Calculated properties

[PBEsol (partly with r²SCAN force constants) + T-matrix and Boltzmann transport] 4H-silicon carbide, Pd atom occupying a Si lattice site, 4H polytype, hexagonal (h) Si site, charge +2, no free-carrier scattering, 1e20 defects/cm³ (remark: the same calculation in r2SCAN missed its lab check on dopants that give free carriers; from a small supercell, whose images affect the defect strongly): average phonon-defect scattering rate at 2 THz due to the mass difference only = 0.82 ns⁻¹, average phonon-defect scattering rate at 3 THz due to the mass difference only = 6.3 ns⁻¹, average phonon-defect scattering rate at 4 THz due to the mass difference only = 42 ns⁻¹, average phonon-defect scattering rate at 6 THz due to the mass difference only = 290 ns⁻¹, average phonon-defect scattering rate at 8 THz due to the mass difference only = 74 ns⁻¹, average phonon-defect scattering rate at 12 THz due to the mass difference only = 60 ns⁻¹
[r²SCAN + T-matrix and Boltzmann transport] indium gallium zinc oxide (space group R3m), Co atom occupying a Zn lattice site, ordered model, charge +1, 4 unpaired electrons, no free-carrier scattering, 1e20 defects/cm³ (remark: this method missed its lab check on dopants that give free carriers; leaves out scattering by the defect's spin or reorientation; the change in the bonds probably reaches beyond the atoms calculated; the real, disordered material conducts heat much less well): average phonon-defect scattering rate at 0.5 THz due to the mass difference only = 5.2e-05 ns⁻¹, average phonon-defect scattering rate at 1 THz due to the mass difference only = 0.00092 ns⁻¹, average phonon-defect scattering rate at 1.5 THz due to the mass difference only = 0.0056 ns⁻¹, average phonon-defect scattering rate at 2 THz due to the mass difference only = 0.022 ns⁻¹, average phonon-defect scattering rate at 3 THz due to the mass difference only = 0.29 ns⁻¹, average phonon-defect scattering rate at 4 THz due to the mass difference only = 1.2 ns⁻¹